crystal; symmetry; system; theory; remark; surface energy [J/m2]
Cs2Te3(1 3 0) surface; No. 36; -; r2SCAN+rVV10; -; 0.28
TlAuS; C2/m; (11-1) surface; r²SCAN; -; 0.20
Hg6Pr(1 1 2) surface; No. 123; -; r²SCAN; -; 0.51
HfZrRh2Sb2; P-4m2; (201) surface; r²SCAN; may be polar; 1.92
TaCuCOF6(1 0 0) surface; No. 198; -; r2SCAN+U+rVV10; -; 0.07
InFe2CuSe4(2 1 3) surface; No. 121; -; r²SCAN; may be polar; 0.46
PtSbAs; P213; (100) surface; r²SCAN; -; 0.99
aluminum antimonide(1 1 1) surface; No. 8; -; r2SCAN+rVV10; -; 0.65
TlIn2S4; I-4; (112) surface; r²SCAN; -; 0.14
Ti4La3Si2N11(0 0 1) surface; No. 100; -; r²SCAN; may be polar; 1.62
NaAuGe2Cl6; Pa-3; (100) surface; r²SCAN; -; 0.08
CsRbSiO3; C2/m; (110) surface; r²SCAN; -; 0.26
ordered In0.5Al0.5BO3(10-14) surface; No. 148; -; r²SCAN; -; 0.96
ordered Mg0.5Hg0.5SnP2(1 0 0) surface; No. 121; -; r2SCAN+rVV10; -; 0.74
Tc5Si3(0 0 1) surface; No. 140; -; r²SCAN; -; 2.26
LiNa2Cl2(0001) surface; No. 164; -; r2SCAN+rVV10; -; 0.37
Ru3BaGe2(10-10) surface; No. 191; -; r²SCAN; -; 1.60
Zr6N5(1 0 0) surface; No. 139; -; r²SCAN; -; 1.56
Pt8Y8O27(1 0 0) surface; No. 8; -; r²SCAN; may be polar; 1.53
ordered Hf0.75Zr0.25Ta2Sb0.75As0.25(0 0 1) surface; No. 25; -; r²SCAN; -; 1.24
TlGeTe2(1 1 0) surface; No. 14; -; r2SCAN+rVV10; -; 0.21
alpha-tantalum hemicarbide(0001) surface; -; -; r²SCAN; -; 3.13
ZnPt3O4; P-43n; (110) surface; r²SCAN; -; 1.03
Mg2Zn3Ga; P63/mmc; (11-20) surface; r²SCAN; -; 0.90